Simulation summary

TiTcCo2 (space group Fm-3m, #225) by PBE => cell volume per atom 13.2 Å^3/atom
Zr4Os5Al (space group R-3m) by PBE => cell volume per atom 17.0 Å^3/atom